1. Cu(111) (clean surface), ordered monolayer of the thiol C8H18S (R-SH → RS* + ½ H2, R = octyl): optB88-vdW on rev-vdW-DF2 geometries (remark: not checked against measurements; without the metal adatoms that real thiolates bind; a small difference, which magnifies errors) reaction energy per added molecule (on going from 3.64 to 4.55 per nm², negative if favourable) -1.9 eV, reaction energy per added molecule (on going from 4.55 to 5.21 per nm², negative if favourable) -1.8 eV
2. O-precovered Rh(111) (7.9 × 10¹⁴ O cm⁻²): H2* → 2 H*, 1.01 nm² cell: harmonic transition-state theory on optB88-vdW//rev-vdW-DF2 (remark: the same calculation in rev-vdW-DF2 missed its lab check on clean surfaces' barriers; the layer rearranges into a higher form than its reference, and a lower one may exist; the search may have missed a lower arrangement of the layer; getting through the layer probably has a higher barrier) log10 of the forward rate constant in s⁻¹ (200 °C) 6.9, log10 of the forward rate constant in s⁻¹ (300 °C) 7.5, log10 of the forward rate constant in s⁻¹ (400 °C) 7.9, log10 of the backward rate constant in s⁻¹ (300 °C, per site at unit coverages) 9.2, log10 of the reaction probability per collision from the gas (300 °C, if the layer doesn't block it) -3.9
3. a-InGaZnO (In:Ga:Zn = 2:1:1), O atom (bonded to 1 Ga and 2 Zn; 1.49 Å from the defect) at interstitial H (charge -1; as a hydroxyl; nearest metals Ga at 2.4 Å, Zn at 2.5 Å, In at 2.6 Å, Zn at 2.7 Å and Ga at 3.1 Å): HSE06 on r²SCAN geometries (remark: such values missed their lab check; a learned potential made the glass; metals trap two of the electrons, and in HSE06 such forms are almost never as stable as charge +1; includes a lasting rearrangement of the glass) quadrupole coupling C_Q of ¹⁷O 3.75 MHz
4. gas-phase reaction AlF3(CO) → AlF3 + CO: a collision-limit estimate on CCSD(T)//PBE0-D3(BJ) (remark: not checked against measurements) log10 of an upper bound on the high-pressure rate constant in s⁻¹ (200 °C) 10.6, log10 of an upper bound on the high-pressure rate constant in s⁻¹ (300 °C) 11.7, log10 of an upper bound on the high-pressure rate constant in s⁻¹ (400 °C) 12.4
5. SiO2(101) (α-cristobalite, single SiOH: 4.9 nm⁻²), C atom (in C12H34HfN4; bonded to 3 H and N; C-N 1.48 Å; one of 3 alike) of reacted Hf(NEtMe)4 (turned into C12H34HfN4 (with H2 from the slab, on O)), coverage 0.61 per nm²: HSE06 ΔSCF on r²SCAN+rVV10 geometries (remark: its lab check passed, but had no case like this; other products may be lower) core-level C 1s binding energy (from the vacuum level of the adsorbate-free surface, calibrated to one measured line) 291.48 eV
6. AlP (No. 216), Be_Al at the ISF on the (111) plane, charge -1: r²SCAN (VASP) Bader charge of Be (on the site nearest the fault plane) 1.6 e, shortest Be-P distance (on the site nearest the fault plane) 2.234 Å, displacement of Be off its site (on the site nearest the fault plane) 0.01 Å, Bader charge of Be (far from the fault) 1.6 e, shortest Be-P distance (far from the fault) 2.232 Å, displacement of Be off its site (far from the fault) 0.00 Å
7. diamond cubic Si (No. 227), Co_Si, charge 0, spin 1/2, about C3v symmetry, nucleus: Si with 4 Si at 2.35 to 2.38 Å, 3.81 Å from the atom with the most spin, mean of 6 alike: PBEsol on HSE06 geometries (remark: not fully relaxed; another electronic state than HSE06's; may be spin-contaminated) net spin on the atom (in its Voronoi cell) -0.001 electrons
8. one He atom on free-standing monolayer h-BN with a four-atom hole (one N and its three neighbours) whose 6 rim atoms are replaced by O, at the transition state for passing through: r²SCAN+rVV10 harmonic wavenumber of the guest with the sheet held still (highest mode) 287 cm-1, harmonic wavenumber of the guest with the sheet held still (2nd highest mode) 258 cm-1, imaginary wavenumber along the path with the sheet held still 148 cm-1
9. the reaction Al(C2H5)3Cl* + TaCl4* → Al(C2H5)2Cl* + Ta(C2H5)Cl4* on Al-terminated Al3Ta(110): RPBE//rev-vdW-DF2 (remark: this method puts whole depositions too far uphill; the program warned about an electronic state) reaction energy (each species adsorbed separately) 0.56 eV
10. MoCp(CO)2(NO) adsorbed on Mo(110) precovered with 1.7 (Cp) per nm², 1.75 nm² cell: optB88-vdW//rev-vdW-DF2 (remark: the same calculation in rev-vdW-DF2 missed its lab check on clean surfaces; an adsorbed state may be short-lived; it may split as it lands) adsorption energy (negative if bound) -6.17 eV
11. Mn + La system (two neutral atoms in free space), lowest electronic state found, positive if the La end is positive: scalar-relativistic r²SCAN dipole moment (0.7 Å apart) -0.21 D, dipole moment (0.8 Å apart) 1.60 D, dipole moment (0.9 Å apart) 2.61 D, dipole moment (1 Å apart) 1.59 D, dipole moment (1.1 Å apart) 0.53 D, dipole moment (1.2 Å apart) 0.82 D
12. β-Si3N4 (P63/m), interstitial H next to interstitial O, charge +1, atom: N with 1 O at 1.49 Å and 3 Si at 1.88 to 1.89 Å, 1.5 Å from the defect: DFT (r2SCAN) Bader charge of N (ground state) -1.45 e, change in the Bader charge of N (from the perfect crystal) 0.86 e